Calculated properties

hexagonal Mn$_2$AsTe (P$\bar{6}$m2) by r2SCAN meta-GGA -> first-step F$_2$ uptake by mass 12.2 %